DFT results

compound	space group	method	result
orthorhombic YIrIn4	Pmma, orthorhombic	r2SCAN meta-GGA	plasma frequency ωp 2.15 eV; Fermi-surface rms average of vF 3.62 ×10⁵ m/s; electrical resistivity times electron MFP 44.4 ×10⁻¹⁶ Ω m²; lowest Drude plasma frequency 2.08 eV; maximum plasma frequency 2.22 eV; ρλ product along the best axis 42.3 ×10⁻¹⁶ Ω m²
rhombohedral Ag3TiF7	R3m, rhombohedral	HSE06 hybrid DFT	calculated smallest direct gap 3.47 eV; calculated SOC-corrected band gap 3.31 eV
rhombohedral Ti8C4ON3	R-3m, rhombohedral	r2SCAN meta-GGA	resistivity × MFP, worst axis 13.6 ×10⁻¹⁶ Ω m²
cubic ScIrPdGa	F-43m, cubic	r2SCAN meta-GGA	first-neighbor distance r(Ir–Ga) 2.72 Å; first-neighbor distance r(Sc–Ir) 2.72 Å; first-neighbor distance r(Sc–Pd) 2.72 Å
tetragonal KFeIrP2	I-4m2, tetragonal	r2SCAN meta-GGA	DOS at the Fermi level (SOC included) 0.06 per eV per atom; cohesive energy with SOC 4.33 eV atom⁻¹
monoclinic CuRuO4	P21/c, monoclinic	r2SCAN meta-GGA	first-neighbor distance r(Ru–O) 1.88 Å; first-neighbor distance r(Cu–O) 1.94 Å
Y2Zn3	Cmcm	r2SCAN meta-GGA	volume 21.4 Å³/atom
monoclinic C6H18F4GeP2	P21/c, monoclinic	r²SCAN+rVV10	VB1–VB2 splitting 0.00 eV
tetragonal MgTa2Pt9	P4/mmm, tetragonal	r2SCAN meta-GGA	ΔEf -0.75 eV atom⁻¹
triclinic C11H7ClN4O	P-1, triclinic	r²SCAN+rVV10	Cl NQCC (absolute value) 68.5 MHz; highest-frequency Cl NQR line 34.4 MHz
hexagonal ScCrC2	P63/mmc, hexagonal	r2SCAN meta-GGA	largest sphere-integrated spin magnetic moment 1.20 μ_B
PO2	P21/m	r²SCAN+rVV10	average Bader volume per P atom 7.5 Å^3; average Bader volume per O atom 14.3 Å^3
tetragonal Ca2MnPd3As4	P-4m2, tetragonal	r2SCAN meta-GGA	plasma frequency ωp 2.55 eV; Fermi-surface rms average of vF 3.46 ×10⁵ m/s; electrical resistivity times electron MFP 29.5 ×10⁻¹⁶ Ω m²; lowest Drude plasma frequency 1.63 eV; maximum plasma frequency 2.91 eV; ρλ product along the best axis 23.2 ×10⁻¹⁶ Ω m²
rhombohedral Hf3ZrMn8	R3m, rhombohedral	r2SCAN meta-GGA	avg. Bader charge (Hf) 1.18 e; avg. Bader charge (Zr) 1.24 e; avg. Bader charge (Mn) -0.60 e
orthorhombic K3In2Sb3	Cmcm, orthorhombic	r²SCAN+rVV10	first-neighbor distance r(In–Sb) 2.91 Å; first-neighbor distance r(K–Sb) 3.30 Å
rhombohedral V8W5	R-3m, rhombohedral	r2SCAN meta-GGA	V 3d PDOS per atom integrated over occupied states 4.0; occupied V 3d band centre relative to EF -1.81 eV; W 5d PDOS per atom integrated over occupied states 5.0; occupied W 5d band centre relative to EF -2.47 eV
monoclinic Sc4SnSbTe2	P2/m, monoclinic	r²SCAN+rVV10	avg. Bader charge (Sc) 1.55 e; avg. Bader charge (Sn) -1.77 e; avg. Bader charge (Sb) -1.69 e; avg. Bader charge (Te) -1.38 e
monoclinic Y4IrTe2Se	P2/m, monoclinic	r²SCAN+rVV10	elastic stiffness constant C46 16.0 GPa
monoclinic NaNb10O18	P21/c, monoclinic	r2SCAN meta-GGA	electron effective mass at 3° from [101] 0.85 m_e; electron effective mass at 14° from [10−1] 1.4 m_e; electron m* (∥ b) 1.5 m_e
trigonal Rb3As2Br6Cl3	P-3m1, trigonal	r²SCAN+rVV10	calculated energy gap 2.13 eV
tetragonal Y2ScAuO	P4/mmm, tetragonal	r2SCAN meta-GGA	electric field gradient (EFG) Vzz at yttrium nuclei 1.17 ×10²¹ V/m²; EFG asymmetry parameter η at the Y site 0.72; electric field gradient (EFG) Vzz at scandium nuclei -3.70 ×10²¹ V/m²; EFG asymmetry parameter η at the Sc site 0.00; Sc NQCC (absolute value) 19.7 MHz; highest-frequency Sc NQR line 4.21 MHz
hexagonal Gd3(SeO3)4F	P63mc, hexagonal	r2SCAN meta-GGA	avg. Bader charge (Gd) 2.30 e; avg. Bader charge (Se) 2.08 e; avg. Bader charge (O) -1.20 e; avg. Bader charge (F) -0.81 e
monoclinic LaAuGa4	P21/m, monoclinic	r2SCAN meta-GGA	density of electronic states at εF 0.36 per eV per atom
C16H14AuI3N2S4	P21/m	r²SCAN+rVV10	C 2p PDOS per atom integrated over occupied states 2.8; mean energy of the filled carbon 2p states measured from the valence band edge -5.61 eV; S 3p PDOS per atom integrated over occupied states 4.0; mean energy of the filled sulfur 3p states measured from the valence band edge -3.72 eV; I 5p PDOS per atom integrated over occupied states 5.2; mean energy of the filled iodine 5p states measured from the valence band edge -1.38 eV
monoclinic Ba3PdAu	C2/m, monoclinic	r2SCAN meta-GGA	first-neighbor distance r(Ba–Pd) 3.24 Å; first-neighbor distance r(Ba–Au) 3.36 Å
SrLa6OsI12	R-3	r²SCAN+rVV10	first-neighbor distance r(La–Os) 2.86 Å; first-neighbor distance r(La–I) 3.25 Å; first-neighbor distance r(Sr–I) 3.26 Å
orthorhombic CsMoO2Cl3	Imma, orthorhombic	HSE06 hybrid DFT	calculated smallest direct gap 2.88 eV; calculated SOC-corrected band gap 2.88 eV
monoclinic Sr2Pd6ZnAs	C2/m, monoclinic	r2SCAN meta-GGA	colour parameter L* 77; CIE a* 0.00; b* value 0.00; C* value in CIELAB color space 0.00
orthorhombic SrMgInAl2	Imm2, orthorhombic	r2SCAN meta-GGA	average Bader volume per Sr atom 20.9 Å^3; average Bader volume per Mg atom 8.0 Å^3; average Bader volume per In atom 40.2 Å^3; average Bader volume per Al atom 27.6 Å^3
orthorhombic NbFeB3	Cmcm, orthorhombic	r2SCAN meta-GGA	shear modulus 207 GPa; Young's modulus E 488 GPa; lateral contraction ratio ν 0.18; mass per unit volume 6.82 g/cm3; bulk modulus (K) 254 GPa; Ranganathan–Ostoja-Starzewski anisotropy index 0.09
hexagonal Ba2SrGa2Al3	P63/mmc, hexagonal	r2SCAN meta-GGA	electric field gradient (EFG) Vzz at aluminum nuclei 0.82 ×10²¹ V/m²; EFG asymmetry parameter η at the Al site 0.16; Al NQCC (absolute value) 2.91 MHz; highest-frequency Al NQR line 0.868 MHz
tetragonal Hf4NbIr3	I4/mmm, tetragonal	r2SCAN meta-GGA	average Bader volume per Hf atom 13.2 Å^3; average Bader volume per Nb atom 18.3 Å^3; average Bader volume per Ir atom 23.4 Å^3